* alpha-alumina, lanthanum–calcium complex (La_Al–Ca_Al), charge 0, spin 1/2, about C1 symmetry, nucleus: Ca with 6 O at 2.03 to 2.47 Å, part of the defect, 2.47 Å from the atom with the most spin: PBEsol on HSE06 geometries (remark: the isotropic part lacks core polarization) ⁴³Ca Fermi contact coupling 2.46 MHz, anisotropic ⁴³Ca hyperfine constant b (A∥ = a + 2b) -0.43 MHz
* monoclinic gallium oxide, indium–calcium complex (In_Ga–Ca_Ga), charge +1, spin 1, on the Ga site with 6 O at a mean 2.00 Å and the Ga site with 6 O at a mean 2.00 Å, about C1 symmetry, nucleus: Ca with 6 O at 2.13 to 2.32 Å, part of the defect, 2.32 Å from the atom with the most spin: DD-PBE0 on HSE06 geometries (remark: the isotropic part lacks core polarization) ⁴³Ca Fermi contact coupling 2.26 MHz, anisotropic ⁴³Ca hyperfine constant b (A∥ = a + 2b) -0.28 MHz